Within r2SCAN+rVV10, an isolated Mo atom on TiN(111) capped with a complete layer of O on the lattice sites of the next N layer (remark: an idealized termination) is found to have a distance to the nearest O atom (at the easiest hop's saddle) of 2.02 Å, a height above the clean surface's outermost atom (at the easiest hop's saddle) of 1.35 Å, a Bader charge (at the easiest hop's saddle) of 1.32 e and a magnitude of its Hirshfeld spin moment (at the easiest hop's saddle) of 2.85 μB.

Within r2SCAN+rVV10, a single O adatom on clean α-Al2O3(0001) is found to have a distance to the nearest O atom (at its lowest site) of 1.53 Å, a height above the clean surface's outermost atom (at its lowest site) of 1.29 Å, a Bader charge (at its lowest site) of -0.70 e and a magnitude of its Hirshfeld spin moment (at its lowest site) of 0.00 μB.